First-principles data

At the optB88-vdW level, La5Ag (space group P4/mmm, No. 123) shows a DOS near E_F (about ±0.2 eV) of 1.534 states/eV per atom, an arithmetic mean of the Voigt and Reuss shear moduli of 14.82 GPa, an isotropic Young's modulus in the Voigt–Reuss–Hill (VRH) scheme of 38.51 GPa, an elastic tensor component C11 of 54.69 GPa, an elastic tensor component C12 of 18.55 GPa and an elastic tensor component C13 of 26.83 GPa.
At the DFT (LDA) level, CuGe2P3 (space group Imm2, No. 44) shows a DOS near E_F (about ±0.2 eV) of 0.087 states/eV per atom.